DFT results

Formula, Symmetry, Method, Calculated E_g (direct) [eV]
CsPd2Se3, R-3m, HSE06, 1.34